According to transition-state theory on optB88-vdW//r²SCAN+rVV10, the reaction O-H* + MoO2Br2 → O-MoO2Br* + HBr on amorphous MoO3 with 4.1 OH per nm² (a model of molybdenum's native oxide) (1.46 nm² cell, gas at 10 Pa) (remark: r2SCAN+rVV10 missed its lab check on sticking probabilities; an upper limit; from a constrained structure, not a true saddle; one patch of a glass that a learned potential made; with estimated vibrations) has a log10 of the net turnover frequency in s⁻¹ at 150 °C, neglecting competing reactions of -1.6, a log10 of the net turnover frequency in s⁻¹ at 250 °C, neglecting competing reactions of -1.5, a log10 of the net turnover frequency in s⁻¹ at 350 °C, neglecting competing reactions of -1.4 and a log10 of the net turnover frequency in s⁻¹ at 450 °C, neglecting competing reactions of -1.3. At the r²SCAN with semicore states level, an O atom (bonded to 2 In, 1 Ga and 1 Zn at 2.12 to 2.19 Å) in non-crystalline InGaZnO4 formed by cooling at 3 kelvin per picosecond (defect-free quenched configuration #8) (remark: such values missed their lab check; a learned potential made the glass) shows a C_Q(¹⁷O) of -2.05 MHz. According to PBE0-D3(BJ)/SMD//B3LYP-D4, Si–Br bond scission by HF2⁻(aq) in the SiH2(SiH3)–Br cluster representing a halogen-etched Si surface (3 extra explicit H2O, [etchant] = 1 M, associative pathway) (remark: this method missed its lab check; no saddle was found, so a constrained structure stands in for it; in ωB97M-V/SMD it lies below a neighboring minimum, so is no barrier from that side) has an activation free energy from the separated reactants to the first transition state (Si–F bond formation) at 25 °C of 30.6 kJ/mol. According to B3LYP-D4/C-PCM, the sixth transition state in the aqueous cleavage of the Si-N bond of Si(NH2)2(OH)-N(SiH3)2 (a cluster model of silicon nitride) by HF with H3O⁺ (3 further explicit waters, etchant at 1 mol/L, its parts already together, associative path; at this point: Si-N breaks) has a silicon–nitrogen separation along the bond to the leaving group of 2.635 angstrom and a magnitude of the imaginary wavenumber of 92 cm-1. According to ωB97M-V//PBE0-D3(BJ), the gas-phase reaction [InI]2 → 2 InI has a dissociation enthalpy at 298 K of 79.7 kJ/mol, a G(products) − G(reactants) at 298 K and 1 bar of 41 kJ/mol, a G(products) − G(reactants) at 500 K and 1 bar of 11 kJ/mol and a G(products) − G(reactants) at 700 K and 1 bar of -19 kJ/mol. At the HSE06 on r²SCAN geometries level, a Ga atom (bonded to 4 O; 2.64 Å from the defect) at an O vacancy (charge +2; the missing O was bonded to 1 Ga and 2 Zn; nearest metals Zn at 1.9 Å, Zn at 2.1 Å, Ga at 2.6 Å, Ga at 3.1 Å and Zn at 3.2 Å) in amorphous multicomponent oxide with In, Ga and Zn cations in a mole ratio of 1:1:2 (remark: such values missed their lab check; a learned potential made the glass) shows a ⁷¹Ga quadrupolar coupling constant C_Q of 20.5 MHz. According to CCSD(T)//PBE0-D3(BJ), the gas-phase reaction Si(OMe)4 + HF → SiF(OMe)3 + MeOH (remark: not checked against measurements; the barrier from the reactants' complex may be much higher) has a HTS − ΣH(separated reactants) at 298 K, one step of 60.3 kJ/mol. At the PW6B95-D3(BJ)//ωB97X-D3(BJ) level, the gas-phase conversion of SiH3N(CH3)2 to SiH3OCH3 via protonolysis by CH3OH with release of HN(CH3)2 shows a reaction enthalpy ΔHr (298 K) of -41.0 kJ/mol. At the r²SCAN level, a native vanadium interstitial in VSi2 [P6222] (remark: not checked against measurements) shows a ΔVm (c axis) of 0.7 Å3, an attempt frequency ν* along the c axis (Vineyard) of 29 THz and a modulus of the saddle-point imaginary phonon frequency for c-axis migration of 3.0 THz. According to r²SCAN ΔSCF on r²SCAN+rVV10 geometries, a C atom (bonded to 3 H and Si; one of 2 alike) of intact adsorbed SiMe2(NMe2)2 on bare TiN (100) substrate (θ = 0.86 nm⁻²) (remark: not checked against measurements; the hole is probably overscreened in this small cell) has a vacuum-referenced C 1s binding-energy shift (work function of the adsorbate-free surface added) vs. gas-phase SiMe2(NMe2)2 (C bonded to 3 H and Si) of -0.95 eV and a final-state (screening) part of the C 1s shift (relative to C bonded to 3 H and Si in gaseous SiMe2(NMe2)2, after adding the adsorbate-free surface's work function) of -2.06 eV. According to scalar-relativistic PBE0, a free pair of neutral zinc and lutetium atoms (lowest-lying state found, measured from the free-atom dissociation limit) (remark: not checked against measurements) has an interatomic potential at 2.4 Å of 0.344 eV, an interatomic potential at 2.6 Å of -0.141 eV and an interatomic potential at 2.8 Å of -0.337 eV. According to DD-PBE0 on HSE06 geometries, W_Hf in monoclinic HfO2 (charge -2, spin 1, about C1 symmetry, nucleus: O with 2 Hf at 2.00 to 2.09 Å and 1 W at 2.03 Å, 2.03 Å from the atom with the most spin) (remark: this charge is never the stable one) has a Fermi contact hyperfine coupling a_iso of ¹⁷O of 2.94 MHz, an A_dip(¹⁷O) (A∥ = A_iso + 2A_dip) of 2.33 MHz, an eQV_zz/h at the ¹⁷O nucleus of -2.40 MHz and a ∫(ρ↑ − ρ↓) dV over the atom's Voronoi cell of 0.081 electrons. According to r²SCAN with semicore states, an O atom (bonded to 4 Zn at 1.91 to 1.95 Å) in amorphous indium-zinc oxide (1:5 In:Zn) (defect-free quenched configuration #1) (remark: such values missed their lab check; a learned potential made the glass) has a C_Q(¹⁷O) of 0.75 MHz. At the PBEsol on HSE06 geometries level, a nearest-neighbor H_i–H_i pair in zircon-type HfSiO4 (charge -1, spin 1/2, about C2 symmetry, nucleus: O with 1 Si at 1.74 Å and 2 Hf at 2.10 to 2.11 Å, 2.1 Å from the atom with the most spin, mean of 2 alike) (remark: this charge is never the stable one) shows a Fermi contact hyperfine coupling a_iso of ¹⁷O of 2.30 MHz, an A_dip(¹⁷O) (A∥ = A_iso + 2A_dip) of -5.41 MHz, an eQV_zz/h at the ¹⁷O nucleus of 2.54 MHz and a ∫(ρ↑ − ρ↓) dV over the atom's Voronoi cell of 0.032 electrons. According to HSE06 on r²SCAN geometries, the (110) antiphase boundary in SiC [F-43m] (after in-plane rigid-body translation from the ideal structure, 3% compressive strain normal to the plane, including work against the constant stress, fault spacing 28 Å) (remark: not checked against measurements) has a calculated reference band gap, defect-free bulk of 1.952 eV. According to ωB97M-V//ωB97X-D3(BJ), ion-pair production of O⁻ and the loosely bound complex [ClNO]⁺ from ClNO2 by electron impact in the gas phase (remark: not checked against measurements) has a thermochemical threshold Eth(0 K) of 12.08 eV. At the PBEsol level, (Al, Sb) co-doped rutile TiO2 with 1 Al and 1 Sb on Ti sites in 8 formula units (lowest in energy of the arrangements tried, relaxed to σij = 0, Cm space group) (remark: not checked against measurements) shows a calculated band gap of 1.84 eV. At the a collision-limit estimate on r²SCAN-D4//PBE0-D3(BJ) level, the gas-phase reaction Sn(nacnac)2 → Sn(nacnac) + nacnac (nacnac: N,N'-dimethyl-2,4-pentanediiminato) (remark: not checked against measurements) shows a log₁₀ of the upper-bound high-pressure-limit rate coefficient in s⁻¹ at 200 °C of -8.5, a log₁₀ of the upper-bound high-pressure-limit rate coefficient in s⁻¹ at 300 °C of -3.2 and a log₁₀ of the upper-bound high-pressure-limit rate coefficient in s⁻¹ at 400 °C of 0.5. According to r²SCAN, cleavage through a sheet of Ge on Si sites in the (110) plane of Si [Fd-3m] (1.19 Ge per nm² or 1 per 4 primitive cells of the plane, neutral cell, cut between atomic planes 1.92 Å apart) (remark: not checked against measurements) has a change in rigid work of separation per Ge atom relative to the pure crystal of -0.20 eV, an ideal cleavage strength (rigid separation) of 25.4 GPa and a relative shift of the maximum traction from the pure-crystal value of -0.7 %. According to unimolecular rate theory on CCSD(T)//PBE0-D3(BJ), gaseous Hhfac (10 Pa in 100 Pa of N2, Hhfac: hexafluoroacetylacetone (enol), hfac: hexafluoroacetylacetonate) (remark: the same calculation in ωB97M-V missed its lab check on main-group rates; faster routes may be missing) has a log10 of an upper bound on the summed rates of all one-step unimolecular decomposition channels in s⁻¹ at 100 °C of -32.5, a log10 of an upper bound on the summed rates of all one-step unimolecular decomposition channels in s⁻¹ at 200 °C of -21.2, a log10 of an upper bound on the summed rates of all one-step unimolecular decomposition channels in s⁻¹ at 300 °C of -13.8, a log10 of an upper bound on the summed rates of all one-step unimolecular decomposition channels in s⁻¹ at 400 °C of -8.6 and a minimum possible temperature for the overall single-step unimolecular decomposition rate to reach 0.01 s⁻¹ of 590 °C. At the HSE06 on r²SCAN geometries level, an O atom (bonded to 1 In and 2 Ga; 3.75 Å from the defect) at interstitial H (charge -1; as H on metal; nearest metals Zn at 1.6 Å, Ga at 1.9 Å, Zn at 2.3 Å, Ga at 2.8 Å and Ga at 3.0 Å) in amorphous multicomponent oxide with In, Ga and Zn cations in a mole ratio of 2:3:1 (remark: such values missed their lab check; a learned potential made the glass; usually not the lowest form at this charge) shows a C_Q(¹⁷O) of 6.39 MHz. According to r²SCAN-D4//ωB97X-D3(BJ), the gas-phase protolysis SiH2Cl2 + N2H4 → SiHCl2NHNH2 + H2 has a reaction enthalpy ΔHr (298 K) of -69.1 kJ/mol. According to r²SCAN, vacancy-assisted Al migration in W [Pm-3n] (substitutional on the W site, paired with V_W) has a net atomic charge of Al from Bader analysis, lowest-energy state of 1.32 e, a local magnetic moment on Al in the most stable configuration of 0.0 μ_B, a ΔV_rel (ground state) of -8.3 Å3 and a closest Al-W contact in the lowest-energy structure of 2.77 angstrom. At the r²SCAN level, H_i in 2H-MoS2 (2H polytype, at the measured lattice, charge +1, atom: Mo with 6 S at 2.37 to 2.42 Å, 3.4 Å from the defect) shows a QTAIM atomic charge of Mo in the ground state of 1.23 e and a change in Mo Bader charge relative to the perfect crystal of -0.01 e. According to r²SCAN+rVV10 with HSE06 band edges, interstitial As in zinc-blende InP [F-43m] (in the growth that favours it most, with chemical potentials relative to the elements of -0.02 eV for As) (remark: a lower state may be missing; an unsure finite-size correction; not checked against measurements) has a defect formation energy at the valence band maximum (q = +3) of 1.91 eV. According to binary-encounter-Bethe (BEB) theory on Hartree-Fock orbitals with an ωB97M-V threshold, gaseous YOCl (name: chlorooxoyttrium) (remark: not checked against measurements; Hartree-Fock's electronic state may differ from DFT's) has an electron-impact total ionization cross section (TICS) at 10 eV of 0.0781 Å², an electron-impact total ionization cross section (TICS) at 12 eV of 0.600 Å², an electron-impact total ionization cross section (TICS) at 15 eV of 2.30 Å², an electron-impact total ionization cross section (TICS) at 20 eV of 4.61 Å², an electron-impact total ionization cross section (TICS) at 30 eV of 7.25 Å² and an electron-impact total ionization cross section (TICS) at 50 eV of 9.36 Å². According to r²SCAN, a single O atom inserted into amorphous Al60Ti40 (in one cell, at the most stable site, with nearby atoms Ti 1.95, Ti 1.99, Ti 2.08, Ti 2.14, Ti 2.20 Å away) (remark: a learned potential made the glass) has a lowest of the three local vibrational mode (LVM) frequencies of O in the frozen host of 325 cm-1, a vibrational wavenumber of O in the frozen host (intermediate of three modes) of 382 cm-1 and an ω_max of the three O vibrational modes in the frozen-host approximation of 574 cm-1. According to RPBE//rev-vdW-DF2, the reaction SiH4* → SiH3* + H* on Mo(110) precovered with 10.7 F per nm² (1.12 nm² cell) (remark: not checked against measurements; the layer rearranges into a higher form than its reference, and a lower one may exist; an adsorbed state may be short-lived; it may split as it lands; the layer has a lower arrangement that the search missed) has a reaction energy with each species adsorbed separately of -1.21 eV. At the LDA level, a single-layer SnS sheet with the SnS-type lattice (uniform polarization reversal at fixed lattice) (remark: not checked against measurements) shows an energy barrier for polarization reversal of 0.76 meV per 4-atom cell. At the LAK on r²SCAN geometries level, a Zn atom (bonded to 5 O at 1.89 to 2.42 Å) in amorphous multicomponent oxide with In, Ga and Zn cations in a mole ratio of 3:2:1 (defect-free quenched configuration #1) (remark: such values missed their lab check; a learned potential made the glass) shows a ⁶⁷Zn NQCC (C_Q) of -24.8 MHz. At the r²SCAN + T-matrix and Boltzmann transport level, C_In in bixbyite In2O3 (C2-symmetric In site, charge +1, C relaxed off the site, like an interstitial beside a vacancy, no free-carrier scattering, 1e20 defects/cm³, 300 K, relaxation-time approximation) (remark: this method missed its lab check on dopants that give free carriers; the defect's scattering is probably a little low; rough, as an atom is too loosely held to be harmonic) shows a frequency below which phonons carry 50% of the heat of 1.2 THz and a MFP below which phonons contribute 50% of the lattice thermal conductivity of 160 nm. According to r²SCAN, Pt_Zr in ZrO2 [P42/nmc] (remark: the spin is unsure) has an unpaired electron number in the q = -4 state of 0.0, a local magnetic moment on the Pt atom in charge state +5, within its PAW sphere of 0.68 μ_B, a local magnetic moment on the Pt atom in charge state +4, within its PAW sphere of 0.65 μ_B, a local magnetic moment on the Pt atom in charge state +3, within its PAW sphere of 0.39 μ_B and a local magnetic moment on the Pt atom in charge state +1, within its PAW sphere of 0.47 μ_B.